Calculated properties

1. MgGe4O9 (space group C2): r²SCAN+rVV10 mh* (harmonic average over directions) 5.175 m0
2. ScBiSb2Te6 (space group R3m): r²SCAN+rVV10 mh* (harmonic average over directions) 0.265 m0
3. InSbS3 (space group Cmc21): r²SCAN+D3(BJ) mh* (harmonic average over directions) 0.561 m0
4. In1 Mg2 O6 Sb1 (space group R3): SCAN (remark: doubtful) mh* (harmonic average over directions) 2.856 m0
5. C8 Ca1 Mg3 (space group Immm): MGGAC mh* (harmonic average over directions) 1.436 m0
6. Al2 Ga2 In1 Sb5 (space group Cm): DFT-PBEsol mh* (harmonic average over directions) 0.075 m0, Hill-averaged shear modulus GH 27.89 GPa, E_VRH 70.65 GPa, Poisson's ratio (Voigt–Reuss–Hill average) 0.267, Vickers hardness (empirical model) 4.212 GPa
7. Be2 Li1 Na1 Sb2 (space group P-3m1): DFT-PBEsol mh* (harmonic average over directions) 0.299 m0, Hill-averaged shear modulus GH 24.55 GPa, E_VRH 60.82 GPa, elastic stiffness constant C11 122.5 GPa, elastic stiffness constant C12 23.67 GPa
8. YLuV2O8 (space group I-4m2): DFT-PBEsol (remark: doubtful) mh* (harmonic average over directions) 5.007 m0
9. Au1 Ba2 P1 (space group Fm-3m): DFT (LDA) mh* (harmonic average over directions) 0.243 m0
10. AgAuAl2O4 (space group P-6m2): TASK mh* (harmonic average over directions) 0.488 m0
11. Au1 Br1 Cs2 (space group R-3m): WC (remark: doubtful) mh* (harmonic average over directions) 3.131 m0
12. Rb2MgO2 (space group Ibam): DFT-PBEsol mh* (harmonic average over directions) 1.989 m0, Hill-averaged shear modulus GH 12.31 GPa, E_VRH 33.62 GPa, Poisson's ratio (Voigt–Reuss–Hill average) 0.366, polycrystalline longitudinal sound velocity 3.795 km s⁻¹
13. Br1 Cl5 Cs2 Ge2 (space group Cm): r²SCAN+rVV10 mh* (harmonic average over directions) 0.813 m0
14. Ag2 Se3 Sr2 (space group C2/m): r²SCAN+D3(BJ)-ATM mh* (harmonic average over directions) 0.422 m0
15. CaAgInSe3 (space group Cm): DFT (LDA) (remark: doubtful: the gap is so narrow that the bands may be inverted) mh* (harmonic average over directions) 0.746 m0
16. C8 Ge1 Si7 (space group P-4m2): GFN1-xTB (tight binding) mh* (harmonic average over directions) 0.735 m0